transition-state theory on rev-vdW-DF2//r2SCAN+rVV10 gives the reaction MoO2Cl2 → MoO2Cl2* (in which the surface's O-Si bond parts) at a full inhibitor layer of butanethiol (bound by BuSH → C4H9S* + H*; 0.7 per nm²) on dried amorphous SiO2, with strained, exposed Si and 1.4 free OH per nm² (1.45 nm² cell, gas at 10 Pa) (remark: not checked against measurements; an unconfirmed saddle; one patch of a glass that a learned potential made; the slab has a lower form; with estimated vibrations) an Arrhenius activation energy for reaction from the adsorbed state (400 °C) of 0.11 eV, a log10(k/s⁻¹) from the adsorbed state at 400 °C of 11.0, a log10 of the reverse rate constant in s⁻¹ at 400 °C of 6.3 and a log₁₀ of the forward reaction rate per surface site (s⁻¹) at 400 °C, back reaction ignored of 1.6.

transition-state theory on ωB97M-V//r2SCAN+rVV10 gives the reaction C4H12NSi* + H2O → C4H13NOSi + H* at a full inhibitor layer of bis(dimethylamino)dimethylsilane (bound by SiMe2(NMe2)2 + H* → SiC4H12N* + C2H7N; 2.0 per nm²) on OH/NH-covered β-Si$_{3}$N$_{4}$(0001), with 6.0 OH nm⁻² and 6.0 NH nm⁻² (in-plane cell area 1.50 nm², pressure of the gas 10 Pa) (remark: r2SCAN+rVV10 missed its lab check on layers' densities and losses; the slab has a lower form) an Arrhenius activation energy for reaction from the adsorbed state (250 °C) of 1.43 eV, a log10(k/s⁻¹) from the adsorbed state at 250 °C of -2.0, a log10 of the reverse rate constant in s⁻¹ at 250 °C of -2.6, an Arrhenius activation energy for product desorption into the gas phase at 250 °C of 0.93 eV, a decadic logarithm of the rate constant for release of the gaseous product from the surface in s⁻¹ at 250 °C of 9.0 and a log10 of the reaction probability at 250 °C of -16.9.